DFT results

[TPSS] potassium platinum carbide (K2PtC2) in P-3m1 (remark: doubtful): orientationally averaged effective hole mass (harmonic average) = 0.490 m_0
[optB88-vdW] baddeleyite-type titanium(IV) oxide (remark: doubtful): orientationally averaged effective hole mass (harmonic average) = 2.930 m_0; vs measured: TiO2 (anatase, I41/amd): hole mass = 0.8 m_e (298 K)
[revTPSS] Al2CS in P3m1 (remark: doubtful): orientationally averaged effective hole mass (harmonic average) = 0.518 m_0
[DFT-PBEsol] Ba2CaWO6 in I4/m, -4.5% biaxial strain in the (110) plane (remark: doubtful): orientationally averaged effective hole mass (harmonic average) = 2.726 m_0
[PW91] bismuth aluminum oxide (BiAlO3) in R3m, biaxially strained by -3% in the (0001) plane: orientationally averaged effective hole mass (harmonic average) = 1.446 m_0
[DFT-r2SCAN] Ga5P4As in Cm: orientationally averaged effective hole mass (harmonic average) = 0.208 m_0
[DFT-PBE] calcite calcium carbonate in R-3c: orientationally averaged effective hole mass (harmonic average) = 2.485 m_0
[DFT (LDA)] ZnGeO2 in P4mm (remark: doubtful): orientationally averaged effective hole mass (harmonic average) = 0.863 m_0
[PBE+D3(BJ)] ScBi2SbTe6 in R3m, +2.4% biaxial strain in the (0001) plane: orientationally averaged effective hole mass (harmonic average) = 0.125 m_0, E_strain = 7.554 meV atom⁻¹, average in-plane stress (σxx + σyy)/2 (tensile > 0) = 1.545 GPa
[BLYP] barium bismuth oxide (Ba2Bi2O5) in P2_1/c, biaxially strained by -1.2% in the (001) plane: orientationally averaged effective hole mass (harmonic average) = 1.427 m_0
[r²SCAN+D3(BJ)-ATM] gold scandium fluoride (AuScF4) in Cmmm (remark: doubtful): orientationally averaged effective hole mass (harmonic average) = 2.325 m_0
[PBE+D3(BJ)] Al2SeS in R3m, biaxially strained by +2.4% in the (0001) plane: orientationally averaged effective hole mass (harmonic average) = 0.485 m_0, E_strain = 9.506 meV atom⁻¹, average in-plane stress (σxx + σyy)/2 (tensile > 0) = 2.723 GPa
[DFT-PBEsol] SnGeSi2O8 in Pmmm, +1.6% uniaxial deformation along [010]: orientationally averaged effective hole mass (harmonic average) = 1.421 m_0, E_strain = 3.127 meV atom⁻¹, stress along the uniaxial loading direction (positive for tension) = 7.024 GPa
[AM05] Mg2SnZnO4 in I4mm, at 6 GPa (remark: doubtful): orientationally averaged effective hole mass (harmonic average) = 1.420 m_0
[revPBE+D3(BJ)] sinoite (disilicon dinitride oxide), +1% equibiaxial strain in (001), other strain components zero: orientationally averaged effective hole mass (harmonic average) = 2.712 m_0, E_strain = 1.775 meV atom⁻¹, average in-plane stress (σxx + σyy)/2 (tensile > 0) = 2.707 GPa
[DFT-PBE] GeHf5N8 in I-4: orientationally averaged effective hole mass (harmonic average) = 1.632 m_0
[WC] cubic strontium hafnium oxide in Pm-3m, pressure: 2 GPa (remark: doubtful): orientationally averaged effective hole mass (harmonic average) = 1.279 m_0
[LAK] Rb2CsScF6 in I4/m, +2.4% biaxial strain in the (110) plane (remark: doubtful): orientationally averaged effective hole mass (harmonic average) = 3.448 m_0
[DFT-PBEsol] sodium calcium iodide (NaCaI3) in Pnma: orientationally averaged effective hole mass (harmonic average) = 1.035 m_0
[DFT-PBEsol] barium lead hafnium oxide (BaPbHf2O6) in P4/mmm (remark: doubtful): orientationally averaged effective hole mass (harmonic average) = 1.496 m_0
[DFT-r2SCAN] copper indium scandium oxide (Cu2InScO4) in P-3m1 (remark: doubtful): orientationally averaged effective hole mass (harmonic average) = 2.322 m_0
[GLLB-SC] gallium aluminum nitride (Ga3AlN4) in P3m1: orientationally averaged effective hole mass (harmonic average) = 0.678 m_0
[TPSS] potassium zinc phosphide (K4ZnP2) in C222_1 (remark: doubtful): orientationally averaged effective hole mass (harmonic average) = 4.195 m_0
[DFT-PBEsol] lanthanum scandium gallium oxide (La2ScGaO6) in Fm-3m (remark: doubtful): orientationally averaged effective hole mass (harmonic average) = 0.946 m_0